Calculated properties

- Mo adatom on free-standing 1T-phase PtSe<sub>2</sub> monolayer with a single Pt monovacancy: rev-vdW-DF2 on r2SCAN+rVV10 geometries (remark: the same calculation in r2SCAN+rVV10 missed its lab check) energy at the top of the pass-through barrier, relative to the atom far from the sheet -3.29 eV, saddle-point energy for permeation through the sheet, relative to an adatom on the pristine sheet -1.40 eV
- one K atom on free-standing monolayer GaS with one S vacancy in the upper face: RPBE on r2SCAN+rVV10 geometries (remark: the same calculation in r2SCAN+rVV10 missed its lab check; may not be converged) energy at the top of the pass-through barrier, relative to the atom far from the sheet 1.59 eV, saddle-point energy for permeation through the sheet, relative to an adatom on the pristine sheet 2.39 eV
- one Cr atom on free-standing monolayer 1T-TiS2 with one S vacancy in the upper face: r2SCAN+rVV10 (remark: this method missed its lab check) energy at the top of the pass-through barrier, relative to the atom far from the sheet -1.08 eV, formation energy of the pass-through transition state, referenced to bulk Cr 2.67 eV, saddle-point energy for permeation through the sheet, relative to an adatom on the pristine sheet 2.19 eV
- isolated Ta atom on defective free-standing ML 1T-PtS<sub>2</sub> (one V_S, upper S sublayer): rev-vdW-DF2 on r2SCAN+rVV10 geometries (remark: the same calculation in r2SCAN+rVV10 missed its lab check; may not be converged) energy at the top of the pass-through barrier, relative to the atom far from the sheet -4.22 eV
- single Na atom on suspended single-layer 1H-NbS<sub>2</sub> with one V_S in the top face: rev-vdW-DF2 (remark: the same calculation in r2SCAN+rVV10 missed its lab check) energy at the top of the pass-through barrier, relative to the atom far from the sheet 1.63 eV, formation energy of the pass-through transition state, referenced to bulk Na 2.64 eV, saddle-point energy for permeation through the sheet, relative to an adatom on the pristine sheet 4.81 eV
- Ta adatom on a free-standing 1T-SnS<sub>2</sub> monolayer with a nearest-neighbour S divacancy across the layer, one vacancy in the top and one in the bottom face: rev-vdW-DF2 on r2SCAN+rVV10 geometries (remark: the same calculation in r2SCAN+rVV10 missed its lab check) energy at the top of the pass-through barrier, relative to the atom far from the sheet -6.92 eV, saddle-point energy for permeation through the sheet, relative to an adatom on the pristine sheet 0.50 eV
- one Fe atom on free-standing monolayer 1T-PtSe2 with one Pt vacancy: RPBE on r2SCAN+rVV10 geometries (remark: the same calculation in r2SCAN+rVV10 missed its lab check; may not be converged; the atom pulls one of the sheet's from its place) energy at the top of the pass-through barrier, relative to the atom far from the sheet -2.60 eV, saddle-point energy for permeation through the sheet, relative to an adatom on the pristine sheet -0.96 eV
- lone potassium atom on a free-standing one-layer GaSe membrane with one missing Se atom in the top face: HSE06+rVV10 on r2SCAN+rVV10 geometries (remark: the same calculation in r2SCAN+rVV10 missed its lab check; may not be converged) energy at the top of the pass-through barrier, relative to the atom far from the sheet 1.34 eV, saddle-point energy for permeation through the sheet, relative to an adatom on the pristine sheet 2.36 eV
- one Mo atom on free-standing monolayer 1H-MoSe2 with a vacancy of one Mo and three of its Se neighbours (cut from the upper face): RPBE on r2SCAN+rVV10 geometries (remark: the same calculation in r2SCAN+rVV10 missed its lab check; a lower path may be missing) energy at the top of the pass-through barrier, relative to the atom far from the sheet -5.08 eV, saddle-point energy for permeation through the sheet, relative to an adatom on the pristine sheet -4.60 eV
- one Al adatom on free-standing monolayer 1H-MoS<sub>2</sub> with a 21.8° pentagon-heptagon tilt boundary containing S-S bonds: rev-vdW-DF2 on r2SCAN+rVV10 geometries (remark: the same calculation in r2SCAN+rVV10 missed its lab check; the highest hop lies on one face, not in the crossing) energy at the top of the pass-through barrier, relative to the atom far from the sheet -2.30 eV, saddle-point energy for permeation through the sheet, relative to an adatom on the pristine sheet -0.80 eV
- single Ta atom on suspended single-layer 1H-MoSe<sub>2</sub> with one V_Se in the top face: r2SCAN+rVV10 (remark: this method missed its lab check; the path crosses beside the opening) energy at the top of the pass-through barrier, relative to the atom far from the sheet -2.23 eV, formation energy of the pass-through transition state, referenced to bulk Ta 6.08 eV, saddle-point energy for permeation through the sheet, relative to an adatom on the pristine sheet 0.28 eV
- Mo adatom on a free-standing 1T-SnS<sub>2</sub> monolayer with a nearest-neighbour S divacancy across the layer, one vacancy in the top and one in the bottom face: r2SCAN+rVV10 (remark: this method missed its lab check) energy at the top of the pass-through barrier, relative to the atom far from the sheet -3.32 eV, formation energy of the pass-through transition state, referenced to bulk Mo 2.67 eV, saddle-point energy for permeation through the sheet, relative to an adatom on the pristine sheet 0.43 eV
- one Sb adatom on free-standing graphene with a ring vacancy, i.e. six atoms of one hexagon missing: r2SCAN+rVV10 (remark: this method missed its lab check; the saddle is unconfirmed) energy at the top of the pass-through barrier, relative to the atom far from the sheet -5.67 eV, formation energy of the pass-through transition state, referenced to bulk Sb -2.88 eV, saddle-point energy for permeation through the sheet, relative to an adatom on the pristine sheet -5.50 eV
- atomic chlorine (one atom) on free-standing pristine ML 1H-WS<sub>2</sub>: r2SCAN+rVV10 (remark: r2SCAN+rVV10 missed the one such barrier measured) ΔE from the free atom to the saddle point for through-sheet diffusion 7.80 eV, energy relative to ½ Cl2 (at the transition state for passing through) 9.08 eV
- one Au atom on free-standing monolayer 1H-MoS2 with two S vacancies, one in each face and as close as they can be, at 2% biaxial tension: r2SCAN+rVV10 (remark: this method missed its lab check; the top is a crossing of two electronic states) energy at the top of the pass-through barrier, relative to the atom far from the sheet -1.33 eV, formation energy of the pass-through transition state, referenced to bulk Au 2.49 eV, saddle-point energy for permeation through the sheet, relative to an adatom on the pristine sheet -0.27 eV
- one Pd atom on free-standing monolayer 1T-PtSe2 with one Pt vacancy: RPBE on r2SCAN+rVV10 geometries (remark: the same calculation in r2SCAN+rVV10 missed its lab check; may not be converged; the highest hop lies on one face, not in the crossing) energy at the top of the pass-through barrier, relative to the atom far from the sheet -1.61 eV, saddle-point energy for permeation through the sheet, relative to an adatom on the pristine sheet 0.11 eV
- single titanium adatom on suspended monolayer MoSe<sub>2</sub> (1H polytype) without defects: RPBE on r2SCAN+rVV10 geometries (remark: the same calculation in r2SCAN+rVV10 missed its lab check) energy at the top of the pass-through barrier, relative to the atom far from the sheet -0.92 eV
- W adatom on a free-standing 1T-HfSe<sub>2</sub> monolayer with a nearest-neighbour Se divacancy across the layer, one vacancy in the top and one in the bottom face: rev-vdW-DF2 on r2SCAN+rVV10 geometries (remark: the same calculation in r2SCAN+rVV10 missed its lab check; may not be converged; includes a lasting relaxation of the sheet; the empty opening is metastable) energy at the top of the pass-through barrier, relative to the atom far from the sheet -4.59 eV, saddle-point energy for permeation through the sheet, relative to an adatom on the pristine sheet 0.33 eV
- isolated Hf atom on defective free-standing ML 1T-HfS<sub>2</sub> (one V_S, upper S sublayer): r2SCAN+rVV10 (remark: this method missed its lab check) energy at the top of the pass-through barrier, relative to the atom far from the sheet -2.72 eV, formation energy of the pass-through transition state, referenced to bulk Hf 3.96 eV, saddle-point energy for permeation through the sheet, relative to an adatom on the pristine sheet 2.05 eV
- single Zr atom adsorbed on a free-standing 1H-MoS<sub>2</sub> monolayer containing one substitutional Nb at one Mo site: rev-vdW-DF2 on r2SCAN+rVV10 geometries (remark: the same calculation in r2SCAN+rVV10 missed its lab check) energy at the top of the pass-through barrier, relative to the atom far from the sheet -1.35 eV, saddle-point energy for permeation through the sheet, relative to an adatom on the pristine sheet 2.05 eV
- one Sb atom on freestanding single-layer h-BN with an isolated B monovacancy: rev-vdW-DF2 on r2SCAN+rVV10 geometries (remark: the same calculation in r2SCAN+rVV10 missed its lab check; the top is a crossing of two electronic states) energy at the top of the pass-through barrier, relative to the atom far from the sheet -2.18 eV, saddle-point energy for permeation through the sheet, relative to an adatom on the pristine sheet -2.01 eV
- one W atom on free-standing graphene with a four-atom hole (one C and its three neighbours) whose 6 rim atoms each carry one H: RPBE on r2SCAN+rVV10 geometries (remark: the same calculation in r2SCAN+rVV10 missed its lab check) energy at the top of the pass-through barrier, relative to the atom far from the sheet -1.24 eV, saddle-point energy for permeation through the sheet, relative to an adatom on the pristine sheet -1.19 eV
- one Sn atom on free-standing monolayer 1H-MoSe2 with a vacancy of one Mo and three of its Se neighbours (cut from the upper face): RPBE on r2SCAN+rVV10 geometries (remark: the same calculation in r2SCAN+rVV10 missed its lab check; the top is a crossing of two electronic states) energy at the top of the pass-through barrier, relative to the atom far from the sheet -1.99 eV, saddle-point energy for permeation through the sheet, relative to an adatom on the pristine sheet -1.41 eV
- single Rh adatom on a free-standing pristine 1T-ZrS<sub>2</sub> monolayer: r2SCAN+rVV10 (remark: this method missed its lab check; may not be converged) energy at the top of the pass-through barrier, relative to the atom far from the sheet -2.10 eV, formation energy of the pass-through transition state, referenced to bulk Rh 3.69 eV
- one Nb atom on free-standing monolayer h-BN with a single N vacancy: HSE06+rVV10 on r2SCAN+rVV10 geometries (remark: the same calculation in r2SCAN+rVV10 missed its lab check) energy at the top of the pass-through barrier, relative to the atom far from the sheet -1.14 eV, saddle-point energy for permeation through the sheet, relative to an adatom on the pristine sheet -0.22 eV
- one Cu atom on free-standing pristine monolayer 1T-HfS2: RPBE on r2SCAN+rVV10 geometries (remark: the same calculation in r2SCAN+rVV10 missed its lab check; may not be converged) energy at the top of the pass-through barrier, relative to the atom far from the sheet 0.63 eV
- single Mo atom on free-standing monolayer 1H-WS<sub>2</sub> with a V_WS3 vacancy complex (one W and three neighbouring S, cut from the upper face): r2SCAN+rVV10 (remark: this method missed its lab check; the top is a crossing of two electronic states) energy at the top of the pass-through barrier, relative to the atom far from the sheet -6.46 eV, formation energy of the pass-through transition state, referenced to bulk Mo -0.47 eV, saddle-point energy for permeation through the sheet, relative to an adatom on the pristine sheet -5.65 eV
- single Mo atom on suspended single-layer 1H-WSe<sub>2</sub> with one V_Se in the top face: rev-vdW-DF2 on r2SCAN+rVV10 geometries (remark: the same calculation in r2SCAN+rVV10 missed its lab check; the top is a crossing of two electronic states) energy at the top of the pass-through barrier, relative to the atom far from the sheet -0.57 eV, saddle-point energy for permeation through the sheet, relative to an adatom on the pristine sheet 0.26 eV
- one Re atom on a free-standing graphene membrane with a F-terminated nanopore made by removing one six-membered ring, with 6 rim atoms bearing one F each: r2SCAN+rVV10 (remark: this method missed its lab check; a second code binds it more weakly) energy at the top of the pass-through barrier, relative to the atom far from the sheet 0.30 eV
- single V atom on freestanding graphene with a H-terminated four-atom hole (one C and its three neighbours), one H on each of 6 rim atoms: HSE06+rVV10 on r2SCAN+rVV10 geometries (remark: the same calculation in r2SCAN+rVV10 missed its lab check; may not be converged) energy at the top of the pass-through barrier, relative to the atom far from the sheet -1.79 eV, saddle-point energy for permeation through the sheet, relative to an adatom on the pristine sheet -1.03 eV
- one Mn atom on freestanding single-layer h-BN with an isolated N monovacancy: rev-vdW-DF2 on r2SCAN+rVV10 geometries (remark: the same calculation in r2SCAN+rVV10 missed its lab check; the top is a crossing of two electronic states) energy at the top of the pass-through barrier, relative to the atom far from the sheet -0.20 eV, saddle-point energy for permeation through the sheet, relative to an adatom on the pristine sheet -0.04 eV
- one Ti atom on free-standing monolayer 1H-MoS2 with Re in place of one Mo: r2SCAN+rVV10 (remark: this method missed its lab check) energy at the top of the pass-through barrier, relative to the atom far from the sheet -1.43 eV, formation energy of the pass-through transition state, referenced to bulk Ti 3.45 eV, saddle-point energy for permeation through the sheet, relative to an adatom on the pristine sheet 1.02 eV